Simulation summary

HSE12s gives a (101̄0)-oriented film of Fe₂Ge (thickness ~11 Å, Co replacing the outermost Fe atoms) (remark: doubtful) a work function of 4.49 eV. HSE06 hybrid DFT gives the Nb₄AlC₂As(112̄0) surface (P6̄m2) (film thickness 4.8 Å) a calculated bandgap of 0.00 eV. DFT (PBEsol) predicts that Ag substituting for Zn (9-fold site) in Ba2Zn2Al (C2/m) (1 in 12) has an average DOS within approximately ±0.4 eV of the Fermi level of 0.776 states/eV per atom. HSE06 hybrid DFT predicts that arsenic substituting for phosphorus (AsP) (site 2 of 2) in α-P₃N₅ (C2/c) (16.7% As substitution) has a unit-cell edge length a of 8.220 Å, a cell length b of 5.922 Å, a cell parameter along the c axis of 9.229 Å, an average of the 4 shortest interatomic distances from the doping site of 1.763 Å and a relative change in mean atomic volume of 2.517 %. DFT-LDA predicts that the YCu₃P₂(112̄0) surface (P3̄m1) (film thickness 3.9 Å) (remark: doubtful: it includes the strain energy of another functional's geometry) has a surface energy γ of 1.28 J/m^2. MS0 predicts that Pb substituting for Ga in CaZn3Ga (I4mm) (1 in 5) has an average DOS within approximately ±0.4 eV of the Fermi level of 0.371 states/eV per atom. r2SCAN meta-GGA gives boron substituting for carbon (BC) in BaZnCO₃F₂ (P6₃/m) (25% B substitution) a net magnetic moment of the simulation cell (spin only) of 1 μB and a largest local magnetic moment (spin contribution) of 0.203 μB. HISS predicts that the Ti₂VSi₃(010) surface (Amm2) (film thickness 7.5 Å) has a calculated bandgap of 0.00 eV. HSE12 predicts that TiMoS₂Se₂ (P3m1) has an average DOS within approximately ±0.4 eV of the Fermi level of 0.098 states/eV per atom. HISS gives the YScAs(101) surface (P4/nmm) (film thickness 10.8 Å) an average DOS within approximately ±0.2 eV of the Fermi level of 0.668 states/eV per atom. r2SCAN+D3(BJ)-ATM gives the Y₂Zr₂O₇(010) surface (C2/m) (film thickness 14.1 Å) an ionization potential (IP) of 5.90 eV. RS-DDH predicts that NaCaLuH₆ (P6̄) has a calculated largest energy gap near the Fermi level of 4.881 eV and a calculated electronic gap between occupied and empty levels of 4.881 eV. HSE06 hybrid DFT gives Mg₂CoCu₃O₆ (Pm) a net magnetic moment μ of 0.50 μB/atom. DFT (PBEsol) predicts that boron substituting for oxygen (BO) (site 2 of 3) in WAlO₄ (C2/m) (site fraction 1/24) has a net magnetic moment of the simulation cell (spin only) of 1 μB and a largest local magnetic moment (spin contribution) of 0.206 μB. WC predicts that a two-dimensional (2D) nanosheet of BSe has an ionization potential (IP) of 5.63 eV. HSE06 hybrid DFT gives K₂IrO₄ (C2/m) a largest local magnetic moment (spin contribution) of 0.434 μB. r2SCAN meta-GGA gives the (110) surface of V2MoMn (Fm-3m) (6.2 Å film) (remark: doubtful) an average DOS within approximately ±0.2 eV of the Fermi level of 0.935 states/eV per atom, a spin polarisation in the vicinity of the Fermi level of -22.89 % and a largest local magnetic moment (spin contribution) of 3.433 μB. PET-OMAD-S (machine-learned potential) gives zirconium substituting for tin (ZrSn) in L12 Ni₃Sn (site fraction 1/8) an energy of substitution of -0.86 eV. DFT (PBEsol) gives a neutral fluorine monovacancy (VF) in NaNiSO₄F (C2/c) (32-atom host supercell, chemical potentials taken from the elemental phases) (remark: not the ground state) an E_f of 4.01 eV. HSE06 hybrid DFT gives the LaAuZn₂In(100) surface (I4̄m2) (film thickness 6.5 Å) (remark: doubtful: it includes the strain energy of another functional's geometry) a surface energy γ of 0.99 J/m^2. HSE06 hybrid DFT gives a neutral oxygen self-interstitial (Oᵢ) in ordered Hf₀.₇₅Ti₀.₂₅O₂ (P4̄3m) (24-atom host supercell, chemical potentials taken from the elemental phases) (remark: doubtful: two programs disagree under PBEsol) an E_f of 2.46 eV. r2SCAN+rVV10 gives a neutral cesium monovacancy (VCs) in cubic CsFeF₃ (35-atom simulation cell) a spin polarisation in the vicinity of the Fermi level of -100 %, a net magnetic moment of the simulation cell (spin only) of 29 μB and a largest local magnetic moment (spin contribution) of 3.925 μB. vdW-DF2 gives the Sr₂AuN(112̄0) surface (R3̄m) (film thickness 7.6 Å) an E_vac − E_CBM of 2.91 eV. optB86b-vdW gives ordered Sn₀.₄Ge₀.₆S₀.₂Te₀.₈ (Cm) a median photon energy hν for optical transitions of 1.689 eV. r2SCAN meta-GGA gives Ge substituting for P in Y2VPO8 (I-4m2) (1 in 4) a unit-cell edge length a of 7.052 Å, a cell parameter along the c axis of 6.204 Å, an average of the 4 shortest interatomic distances from the doping site of 1.749 Å and a relative change in mean atomic volume of 1.458 %. rVV10 gives antimony substituting for tantalum (SbTa) (site 1 of 2) in ordered TaW₀.₅Mo₀.₅S₄ (P3m1) (site fraction 1/6) an energy of substitution of 4.71 eV. HSE06 hybrid DFT predicts that a neutral gold monovacancy (VAu) (site 3 of 3) in ordered LaAu₂In₀.₅Ga₁.₅ (P4̄m2) (30-atom host supercell, chemical potentials taken from the elemental phases) (remark: doubtful: it includes the strain energy of another functional's geometry) has an E_f of 1.51 eV. HSE06 hybrid DFT gives Sn substituting for Ge in Ti4GeN2 (Cmcm) (1 in 6) an energy of substitution of 1.59 eV. MS1 gives tantalum substituting for niobium (TaNb) (4-fold site) in SrNb₅O₈ (P4/m) (site fraction 1/10) (remark: doubtful: it includes the strain energy of another functional's geometry) an energy of substitution of 0.04 eV. DFT (PBEsol) predicts that YTiO₃ (R3c) has a bulk modulus B of 165 GPa. In experiments on YTiO3 (GdFeO3-type perovskite, Pnma), the bulk modulus is 163 GPa (isothermal, from high-pressure compression). SevenNet-0 (machine-learned potential) gives the (11-20) surface of NaAg2TlSe2 (P-3m1) (8.9 Å film) a surface energy γ of 0.22 J/m^2. r2SCAN meta-GGA predicts that the V₄AlC₂P(112̄0) surface (P6̄m2) (film thickness 4.4 Å) has a surface energy γ of 2.70 J/m^2.